Simulation summary

compound & symmetry & system & functional & VBM depth below vacuum [eV] \\
\hline
Rb$_{2}$Cu$_{2}$ZrS$_{4}$(010) slab & C2/m & 7.6 Å film & r2SCAN+rVV10 & 4.29 \\
Pd$_{2}$TeSe$_{6}$(11-20) slab & P-31m & 13.4 Å film & HSE06 hybrid DFT & 5.40 \\